DFT results

Compound; Space group; Case; Theory; Remark; m_e* [mₑ]
WMoTe4; #187; -; optB88-vdW; -; 0.50
W4S3Se5; #6; +1.2% shear strain between [010] and [001]; GFN1-xTB (tight binding); doubtful; 0.66
KSn2Cl5; #140; at 2 GPa; r²SCAN; doubtful; 0.46
HfSi2GeO8; #2; at 12 GPa; r²SCAN; -; 0.61